DFT results

trigonal Te in P3121, (0001) surface, 10.0 Å film by SevenNet-l3i5 (machine-learned potential) → γ_surf 0.2 J/m2
(110)-oriented L21 SnMnNi2 surface, 6.3 Å film by DFT-PBE (remark: doubtful: it includes the strain energy of another functional's geometry) → γ_surf 1.4 J/m2
(010)-oriented orthorhombic iron tetraboride surface, 10.5 Å film by DFT-PBE (remark: doubtful: it includes the strain energy of another functional's geometry) → γ_surf 3.4 J/m2
(10-10)-oriented Ta2HfC3 surface in P-3m1, 8.3 Å film by MACE-MPA-0 (machine-learned potential) → γ_surf 3.4 J/m2
(010)-oriented Al3GaPSb3 surface in Cm, 6.3 Å film by PET-MAD-S 1.6 (machine-learned potential) → γ_surf 0.7 J/m2
(010)-oriented GaScN2 surface in Pmmn, 4.5 Å film by DFT (LDA) (remark: doubtful: it includes the strain energy of another functional's geometry) → γ_surf 1.2 J/m2
(110)-oriented chalcopyrite-type zinc silicon phosphide surface, 5.7 Å film by DFT-r2SCAN → γ_surf 1.0 J/m2
(010)-oriented Zn2CdSSe2 surface in Cm, 8.1 Å film by DFT-PBEsol (remark: doubtful: it includes the strain energy of another functional's geometry) → γ_surf 0.4 J/m2
WMoN2 in Imm2, (100) surface, 7.1 Å film by DFT-PBEsol → γ_surf 2.3 J/m2
(100)-oriented rutile tin dioxide surface, 9.7 Å film by DFT-PBEsol (remark: doubtful: it includes the strain energy of another functional's geometry) → γ_surf 1.3 J/m2
YMnAs2 in P4/nmm, (100) surface, 3.9 Å film by MACE-MPA-0 (machine-learned potential) → γ_surf 1.0 J/m2
LuScPCl in R3m, (11-20) surface, 7.6 Å film by MACE-MPA-0 (machine-learned potential) → γ_surf 0.9 J/m2
(110)-oriented L10 CuAu surface, 12.1 Å film by EAM (force field) → γ_surf 1.4 J/m2
(001)-oriented PtFeSi2 surface in P2_1, 14.1 Å film by DFT-PBE (remark: doubtful) → γ_surf 1.5 J/m2
YScInN3 in Imm2, (010) surface, 7.1 Å film by DFT-PBE → γ_surf 0.9 J/m2
(100)-oriented In3P2As surface in Imm2, 4.2 Å film by DFT-r2SCAN → γ_surf 0.5 J/m2
(11-20)-oriented CdBeSSe surface in R3m, 3.9 Å film by DFT-PBE (remark: doubtful: it includes the strain energy of another functional's geometry) → γ_surf 0.2 J/m2
PtNiGe2 in Pmc21, (010) surface, 12.1 Å film by DFT-PBE → γ_surf 1.6 J/m2
(010)-oriented BiMg2 surface in Amm2, 3.5 Å film by DFT-PBEsol → γ_surf 0.5 J/m2
YTaO4 (yttrium tantalate) in P2/c, (010)-oriented surface, 16.1 Å film by MACE-MPA-0 (machine-learned potential) → γ_surf 0.6 J/m2
(11-20)-oriented AlGa4As5 surface in R3m, 8.1 Å film by PET-OMat-S (machine-learned potential) → γ_surf 0.6 J/m2
stishovite (silica) in P4_2/mnm, (100)-oriented surface, 8.5 Å film by DFT-r2SCAN → γ_surf 1.3 J/m2; vs experiment: SiO2 (amorphous): mean surface energy 0.26 J/m² (siloxane (Si-O-Si) surface)
ZrMoN2 in P-6m2, (11-20) surface, 7.4 Å film by DFT (LDA) (remark: doubtful: it includes the strain energy of another functional's geometry) → γ_surf 2.7 J/m2
rock-salt LaAs in Fm-3m, (001) surface, 9.3 Å film by PET-OMAD-S (machine-learned potential) → γ_surf 0.5 J/m2
demicheleite-(I) (bismuth sulfoiodide) in Pnma, (010)-oriented surface, 6.2 Å film by MACE-MPA-0+D3(BJ) (machine-learned potential) → γ_surf 0.6 J/m2
MgYAg in P-62m, (10-10) surface, 6.5 Å film by optB88-vdW (remark: doubtful: it includes the strain energy of another functional's geometry) → γ_surf 1.3 J/m2
(010)-oriented NbTaAsP surface in Imm2, 6.8 Å film by PET-OMAD-S (machine-learned potential) → γ_surf 2.6 J/m2
(11-20)-oriented In2PSb surface in R3m, 8.7 Å film by DFT-PBE (remark: doubtful: it includes the strain energy of another functional's geometry) → γ_surf 0.3 J/m2
rock-salt LiCl in Fm-3m, (110) surface, 16.1 Å film by DFT (LDA) → γ_surf 0.5 J/m2
(001)-oriented C54-titanium disilicide surface, 4.3 Å film by DFT (LDA) (remark: doubtful: it includes the strain energy of another functional's geometry) → γ_surf 2.1 J/m2
MnZn in Pm-3m, (110) surface, 8.3 Å film by DFT-PBEsol → γ_surf 1.9 J/m2
(110)-oriented CsCl-type AgLi surface in Pm-3m, 13.2 Å film by PET-OMat-S (machine-learned potential) → γ_surf 0.6 J/m2